Computed values

ScSr3As3 in Pnma was studied in r²SCAN, where its calculated minimum direct band gap equals 1.73 eV.